Calculated properties

Compound, Symmetry, Method, Formation energy [eV per atom]
CaBa2O2F2, I4/mmm, r2SCAN, -3.4